Calculated properties

Crystal & System & Method & Remark & Result \\
\hline
free pair of neutral selenium atoms & lowest-energy state found, zero impact parameter, as a function of c.m. collision energy & scalar-relativistic MP2 & not checked against measurements & r$_{min}$ at 1 eV 1.712 angstrom; r$_{min}$ at 3 eV 1.654 angstrom; r$_{min}$ at 10 eV 1.521 angstrom; r$_{min}$ at 30 eV 1.329 angstrom; r$_{min}$ at 100 eV 1.064 angstrom; r$_{min}$ at 300 eV 0.823 angstrom \\
tetragonal (P42/nmc) HfO2 with Y on 6.25% of the cation sites, compensating vacancies on 1.56% of the O sites and uncompensated vacancies on 3.12% of the O sites & stress-free, one quasi-random Hf30Y2O61 cell & DFT-HSE06 & not checked against measurements; the tetragonal cell is distorted, and is tetragonal only on average & calculated band-gap energy (counting any defect levels) 2.0 eV \\